{"compound": "OsTeSe", "space_group": "Pmn21", "method": "r²SCAN", "remark": "doubtful: two programs disagree under PBEsol", "formation energy [eV per atom]": -0.2}
{"compound": "Mg3Hf4Zr2", "space_group": "P-1", "method": "HSE06", "formation energy [eV per atom]": 0.0}
{"compound": "VMnCd", "space_group": "I4mm", "method": "HSE06", "formation energy [eV per atom]": 0.7}
{"compound": "MgCdZnO3", "space_group": "P63mc", "method": "LDA", "formation energy [eV per atom]": -1.9}
{"compound": "ScZn2SbS3O3", "space_group": "P1", "method": "SCAN+rVV10", "remark": "doubtful: it includes the strain energy of another functional's geometry", "formation energy [eV per atom]": -1.5}
{"compound": "Sc3As2Se", "space_group": "Immm", "method": "MACE-MPA-0 (machine-learned potential)", "formation energy [eV per atom]": -1.5}
{"compound": "Ga5N2AsSb2", "space_group": "Cm", "method": "r2SCAN+SOC", "remark": "doubtful: it includes the strain energy of another functional's geometry", "formation energy [eV per atom]": -0.1}
{"compound": "Sc4PSb3", "space_group": "Cmmm", "method": "HSE06", "remark": "doubtful: it includes the strain energy of another functional's geometry", "formation energy [eV per atom]": -1.2}
{"compound": "ZnRh2In", "space_group": "Fm-3m", "method": "MS-PBEl", "remark": "doubtful: it includes the strain energy of another functional's geometry", "formation energy [eV per atom]": -0.4}
{"compound": "ordered CsAuZnTe1.5Se0.5", "space_group": "Cm", "method": "HSE06", "formation energy [eV per atom]": -0.8}
{"compound": "CaLa2Te3", "space_group": "P-3m1", "method": "SevenNet-l3i5 (machine-learned potential)", "formation energy [eV per atom]": -1.6}
{"compound": "Cd2SnS2Te", "space_group": "P3m1", "method": "r2SCAN+SOC", "formation energy [eV per atom]": -0.5}
{"compound": "Tl4H4Te3Se", "space_group": "P1", "method": "r2SCAN+D3(BJ)", "formation energy [eV per atom]": -0.1}
{"compound": "PrIrSi", "space_group": "P4/nmm", "method": "r²SCAN", "remark": "doubtful: it relaxed to a cell whose proportions differ from the given one's by over 8%", "formation energy [eV per atom]": -1.0}
{"compound": "ordered FrMnBr2.5Cl0.5", "space_group": "Amm2", "method": "GGA-PBEsol", "remark": "not the ground state", "formation energy [eV per atom]": -1.3}
{"compound": "Ge4PbC3", "space_group": "P3m1", "method": "LAK", "remark": "doubtful: it includes the strain energy of another functional's geometry", "formation energy [eV per atom]": 0.9}